First-principles data

AlSnF7 (space group Imma) by DFT-r2SCAN -> shear modulus 27 GPa, elastic modulus 66 GPa
CaAs (space group P-62m) by DFT-r2SCAN -> shear modulus 32 GPa, elastic modulus 80 GPa
SrCr3O4 (space group Pm-3n) by DFT-r2SCAN -> shear modulus 88 GPa, elastic modulus 222 GPa
Cd3BeTe4 (space group I-42m) by r²SCAN+rVV10 -> shear modulus 18 GPa, elastic modulus 48 GPa
K2LiLuH6 (space group Fm-3m) by DFT-r2SCAN -> shear modulus 17 GPa, elastic modulus 40 GPa
BaSc8As4Se6 (space group P2/m) by DFT-PBEsol -> shear modulus 40 GPa, elastic modulus 100 GPa
bismuth dioxide (space group C2/c) by r²SCAN+rVV10 -> shear modulus 52 GPa, elastic modulus 132 GPa
MgCr2O4 (space group Fd-3m) by DFT-r2SCAN -> shear modulus 75 GPa, elastic modulus 198 GPa
tau1-Fe3Al3Si2 by DFT-r2SCAN -> shear modulus 103 GPa, elastic modulus 248 GPa
NaSr2YCu2Zn2 (space group P-6m2) by r²SCAN+rVV10 -> shear modulus 11 GPa, elastic modulus 28 GPa
Cs2LiScCl6 (space group Fm-3m) by r²SCAN+rVV10 -> shear modulus 16 GPa, elastic modulus 40 GPa
calcite-type aluminum orthoborate (space group R-3c) by DFT-r2SCAN -> shear modulus 153 GPa, elastic modulus 375 GPa
Na7EuBe8SiO4(AsO4)7 (space group P1) by DFT-r2SCAN -> shear modulus 40 GPa, elastic modulus 100 GPa
HfZr2WC4 (space group P63/mmc) by DFT-r2SCAN -> shear modulus 197 GPa, elastic modulus 476 GPa
Li4FeCoN2 (space group P-3m1) by DFT-r2SCAN -> shear modulus 47 GPa, elastic modulus 115 GPa
MgNb2O4 (space group Cc) by DFT-r2SCAN -> shear modulus 99 GPa, elastic modulus 250 GPa